KPN2 [Fd-3m], lattice parameters set to RbPN2 values; PET-OMat-S (machine-learned potential); softest optical mode frequency at q = 0 (negative if unstable): -173.0 1/cm
YTiPO [P4/nmm], on the lattice of YRuPO; GGA-PBEsol; D(E) averaged from about 0.2 eV below to about 0.2 eV above EF: 0.418 states/eV per atom